According to WC, the (010) surface of Ba2CaTaO6 (space group C2/m) (8.9 Å film) has a density of states N(E) averaged over approximately E$_{F}$ ± 0.2 eV of 0.977 states/eV per atom.
According to DFT-PBEsol, a slab model of the (0001) surface of MoPd$_{3}$Pt$_{3}$ (slab thickness of about 9 Å, indexed in the ordered cell, Pd atoms nearest the surface replaced with Au) has a density of states N(E) averaged over approximately E$_{F}$ ± 0.2 eV of 0.841 states/eV per atom.
At the DFT-HSE06 level, the Cu$_{5}$Pd$_{4}$(110) surface (space group I4/mmm, no. 139) (17.0 Å thick) shows a density of states N(E) averaged over approximately E$_{F}$ ± 0.2 eV of 0.240 states/eV per atom.
According to WC, the AgLaNiSi$_{2}$(100) surface (space group P4/nmm, no. 129) (4.2 Å thick) (remark: doubtful) has a density of states N(E) averaged over approximately E$_{F}$ ± 0.2 eV of 0.496 states/eV per atom.
According to DFT-PBEsol, the (100) surface of Ca4Sb2N (space group I4/mmm) (9.5 Å film) has a density of states N(E) averaged over approximately E$_{F}$ ± 0.2 eV of 0.963 states/eV per atom.
At the r2SCAN+D3(BJ)-ATM level, a sheet of Hf3VS2Se6 (space group Cm) (2 layers) shows a density of states N(E) averaged over approximately E$_{F}$ ± 0.2 eV of 0.201 states/eV per atom, a spin polarization ratio near the Fermi energy of 70.89 % and a maximum spin magnetic moment on a single atom of 1.292 Bohr magnetons.
According to optB88-vdW, Pd$_{8}$Pt (space group I4/mmm, no. 139) has a density of states N(E) averaged over approximately E$_{F}$ ± 0.2 eV of 2.124 states/eV per atom.
At the DFT-r2SCAN level, the Ga$_{4}$Rh(001) surface (space group P-42$_{1}$c, no. 114) (9.7 Å thick) (remark: doubtful) shows a density of states N(E) averaged over approximately E$_{F}$ ± 0.2 eV of 0.248 states/eV per atom.